First-principles data

Calculations on WLuB4 in P6/mmm, hexagonal with HSE06 yield a total magnetic moment per atom of 0.0 μ_B/atom.
With HSEsol, we obtain for tin monosulfide (SnS) in Pnma, orthorhombic a total magnetic moment per atom of 0.0 μ_B/atom.
With r2SCAN, we obtain for Pt2MgY in P4/mmm, tetragonal a total magnetic moment per atom of 0.0 μ_B/atom.
Calculations on bismuth magnesium titanate (Bi2MgTiO6) in R3, rhombohedral with HSE06 yield a total magnetic moment per atom of 0.0 μ_B/atom.
With r2SCAN, we obtain for TaRhO4 in I4_1md, tetragonal a total magnetic moment per atom of 0.0 μ_B/atom.
With r²SCANh, we obtain for LaTiTaO6 in P312 a total magnetic moment per atom of 0.0 μ_B/atom.
Calculations on MoTi3C4 in P6_3/mmc, hexagonal with r2SCAN yield a total magnetic moment per atom of 0.0 μ_B/atom.
Calculations on YLuN2 in R-3m, rhombohedral with r2SCAN yield a total magnetic moment per atom of 0.0 μ_B/atom.
Calculations on MoAl2ScO6 in P-3m1, trigonal with r²SCAN+U yield a total magnetic moment per atom of 0.0 μ_B/atom.
With HSE06, we obtain for Ga2GeSe in I-42d, tetragonal a total magnetic moment per atom of 0.0 μ_B/atom.
Calculations on SnCu3O4 in C2/m, monoclinic with r²SCAN+U yield a total magnetic moment per atom of 0.0 μ_B/atom.
Calculations on indium monosulfide (InS) in R3m, rhombohedral with HSE06+D3 yield a total magnetic moment per atom of 0.0 μ_B/atom.
Calculations on NbMoO4 in P-421m with r²SCAN+U yield a total magnetic moment per atom of 0.0 μ_B/atom.
Calculations on Ni2ScGe in Fm-3m, cubic with r2SCAN yield a total magnetic moment per atom of 0.0 μ_B/atom.
Calculations on Hf2As3 in P4/nmm, tetragonal with r2SCAN yield a total magnetic moment per atom of 0.0 μ_B/atom.
With r2SCAN, we obtain for Au5PdSc4 in P4/mmm, tetragonal a total magnetic moment per atom of 0.0 μ_B/atom.
With HSE06, we obtain for pyrochlore Pt2Lu2O7 a total magnetic moment per atom of 0.0 μ_B/atom.
Calculations on SnGeSeS in Pmc2_1, orthorhombic with r²SCAN+rVV10 yield a total magnetic moment per atom of 0.0 μ_B/atom.
Calculations on V3NbO10 in P4/n, tetragonal with r²SCAN+U yield a total magnetic moment per atom of 0.0 μ_B/atom.
With r2SCAN, we obtain for tellurium monoxide (TeO) in P4_2/mmc, tetragonal a total magnetic moment per atom of 0.0 μ_B/atom.
Calculations on Zn3CdSe2S2 in P-4m2, tetragonal with HSE06 yield a total magnetic moment per atom of 0.0 μ_B/atom.
Calculations on MoTiC2 in I4_1/amd, tetragonal with r2SCAN yield a total magnetic moment per atom of 0.0 μ_B/atom.
With r²SCAN+rVV10, we obtain for Sn3PtSe4S4 in R-3m, rhombohedral a total magnetic moment per atom of 0.0 μ_B/atom.
Calculations on Ga2Sc2Sr3BaO10 in P2_1, monoclinic with r2SCAN yield a total magnetic moment per atom of 0.0 μ_B/atom.